Simulation summary

## C (Fd-3m), substitutional Li atom (LiC), charge -1, spin 1, about Cs symmetry, nucleus: C with 4 C at 1.53 to 1.55 Å, 2.38 Å from the atom with the most spin, mean of 2 alike
PBEsol on HSE06 geometries results
isotropic ¹³C hyperfine coupling a: 11.8 MHz
axial ¹³C hyperfine coupling b (A∥ = a + 2b): 2.17 MHz
net spin on the atom (in its Voronoi cell): 0.032 electrons

## 3C-SiC (F-43m), Pt on Si's site, 3C polytype, charge 0, spin 1, about Cs symmetry, nucleus: C with 4 Si at 1.88 to 1.89 Å, 4.76 Å from the atom with the most spin, mean of 4 alike, the lower in isotropic coupling's size of 2 such
DFT-HSE06 results
remark: the ground state is unsure
isotropic ¹³C hyperfine coupling a: 4.07 MHz
axial ¹³C hyperfine coupling b (A∥ = a + 2b): 0.61 MHz
net spin on the atom (in its Voronoi cell): 0.010 electrons
net s spin on the atom (in its PAW sphere): 0.001 electrons
net p spin on the atom (in its PAW sphere): 0.005 electrons